DFT results

a-HfO₂ on monolayer WSe₂, Hf atom (bonded to 4 O at 1.94 to 2.16 Å, 1 H at 2.17 Å and 1 Se at 3.26 Å; bonded to the added H; 1.5 Å into the amorphous HfO2 from the interface) at an O vacancy with added H (charge +1; 1.9 Å into the amorphous HfO2 from the interface) in a stack
functional: PBEsol ΔSCF on HSE06+D3(BJ) geometries
remark: atoms' shifts narrowly missed their lab check; one small model of the interface; the frozen core made Hf's shifts 21% too large in test molecules
Hf 4f BE shift (reference: mean peak position inside the amorphous HfO₂, defect absent): 0.34 eV
Hf 4f binding energy shift due to initial-state effects, relative to the line averaged over the interior of the amorphous HfO₂ before the defect is introduced: 0.64 eV
screening contribution to the Hf 4f binding-energy shift with respect to the average inside the a-HfO₂ without the defect: -0.30 eV

monoclinic ZrO2 (P21/c), Hf on Zr's site next to N on O's site, charge -1, on the O site with 4 Zr at 2.15 to 2.27 Å, atom: Hf with 6 O at 2.07 to 2.27 Å and 1 N at 2.18 Å, part of the defect
functional: PBEsol ΔSCF on r2SCAN geometries
remark: such values missed their lab check, which had only other elements; the frozen core may make Hf's shifts 10 to 20% too large
ΔEB(Hf 4f) relative to Hf_Zr (q = 0): -0.42 eV

cubic Y₂O₃ (Ia-3), Hf_Y-Oᵢ complex, charge -1, on the Y site with 6 O at 2.25 to 2.33 Å, atom: Hf with 7 O at 2.06 to 2.45 Å, part of the defect
functional: r2SCAN ΔSCF
remark: such values missed their lab check, which had only other elements; the frozen core may make Hf's shifts 10 to 20% too large
ΔEB(Hf 4f) relative to Hf_Y (q = +1): -0.59 eV
initial-state Hf 4f binding-energy shift with respect to the Hf_Y defect with charge +1: -0.54 eV
final-state contribution to the Hf 4f core-level shift relative to Hf on the Y site in charge state +1: -0.05 eV

HfO₂/SiO₂/Si(001), Hf atom (bonded to 7 O at 2.01 to 2.39 Å; 2.3 Å from the defect's centre; 2.0 Å into the amorphous HfO2 from the SiO2/HfO2 interface nearest the channel's upper face) at an O vacancy (charge +2; 3.5 Å into the amorphous HfO2 from the SiO2/HfO2 interface nearest the channel's upper face) in a stack
functional: HSE06 ΔSCF
remark: atoms' shifts narrowly missed their lab check; one small model of the interface; atoms move off their sites; the defect has rebonded away from its first site; without the defect, a final state kept from drawing electrons into an empty level; a final state kept from drawing electrons into an empty level; the frozen core made Hf's shifts 21% too large in test molecules
Hf 4f core-level shift (CLS) referenced to the same atom in the defect-free cell: 0.98 eV